Computed values

When In2PAs [Pmc21, #26] is calculated with HSE06, the reciprocal of the direction-averaged inverse hole effective mass is 0.170 mₑ. When SrBiSe2F [P4/nmm] is calculated with rVV10, the reciprocal of the direction-averaged inverse hole effective mass is 0.308 mₑ. We ran TASK on Ti2Pt2GaSb [I-42d, #122] and found that its reciprocal of the direction-averaged inverse hole effective mass is 0.711 mₑ. We ran LDA on a 2D sheet of Sn3S4Se2 [R3, #146] (3-layer slab) and found that its reciprocal of the direction-averaged inverse hole effective mass is 1.037 mₑ. When a 2D sheet of PdP2S6 [C2, #5] (thickness 1 layer) is calculated with r2SCAN, the reciprocal of the direction-averaged inverse hole effective mass is 0.636 mₑ. When ZrSnSiGeO8 [I-4m2, #119] is calculated with v2-sregTM, the reciprocal of the direction-averaged inverse hole effective mass is 2.494 mₑ. When SrPbSe2 [P4/mmm] is calculated with LDA, the reciprocal of the direction-averaged inverse hole effective mass is 0.137 mₑ. We ran r2SCAN on BaAl2Se2Te2 [Cccm, #66] and found that its reciprocal of the direction-averaged inverse hole effective mass is 0.686 mₑ.